Q: What does r²SCAN give for Cs5Au3H in I4/mcm, no. 140?
A: The mean on-site force constant Φ_ii of Cs is 19 N/m, the mean on-site force constant Φ_ii of Au is 21 N/m and the mean on-site force constant Φ_ii of H is 18 N/m.

Q: What does HSE06 + SOC give for holes in the valence band of Zn2PdO4 in Imma, no. 74?
A: The 300 K Seebeck coefficient when doped to 1e+18 carriers per cubic centimeter is 567 uV/K, the 300 K Seebeck coefficient when doped to 1e+19 carriers per cubic centimeter is 370 uV/K, the 300 K Seebeck coefficient when doped to 1e+20 carriers per cubic centimeter is 183 uV/K and the 300 K Seebeck coefficient when doped to 1e+21 carriers per cubic centimeter is 59 uV/K.